At the the free ion's multiplets level, CsSmHgTe3 in Cmcm, #63 shows a free f ion's effective moment at 300 K of 1.6 μB.